We ran rev-vdW-DF2 on Ni(cyclo[C(CHCH3)CHCHCHCH])(EtCp) adsorbed on Ni/Si-terminated NiSi(111) precovered with 1.3 (EtCp) per nm² (1.54 nm² cell) and found that its nearest surface Si distance from adsorbate Ni is 2.21 Å, its nearest surface Si distance from adsorbate C is 1.95 Å, its maximum C-C bond length within the adsorbate is 1.53 Å and its longest Ni–C bond in the adsorbed species is 2.09 Å.